cubic VRuIrGa in F$\bar{4}$3m, at 1.5 GPa by v2-sregTM => density of states within about 0.2 eV of the Fermi level 0.730 states/eV per atom, mean Fermi velocity 1.672 10⁵ m/s, spin polarisation near the Fermi level 94.27 %, largest spin moment on one atom 0.953 μB